formula & symmetry & system & method & remark & m_e* [m₀] \\
\hline
sodium lutetium sulfide (NaLuS₂) & No. 166 & - & PBEsol+D3 & - & 0.45 \\
Al₄PAs₂Sb & No. 8 & - & DFT-PBE & doubtful & 0.34 \\
Ca₂CdZnO₄ & No. 25 & - & DFT-PBEsol & - & 0.29 \\
ScZnGaO₄ & No. 160 & keeping the ScZnInO₄ lattice & DFT (LDA) & - & 0.23 \\
Cs2IBr & Fm-3m & - & WC & - & 0.28 \\
ZrPCl & No. 115 & 0.5 GPa & TPSS & - & 0.25 \\
caesium hexafluorobismuthate (CsBiF₆) & No. 148 & strained +3.6% in shear between [1-100] and [0001] & PBEsol+D3 & doubtful: the differences between the cells may be largely numerical noise or rounding & 1.17 \\
hafnium germanate (HfGeO₄) & No. 65 & - & SCAN & - & 0.36 \\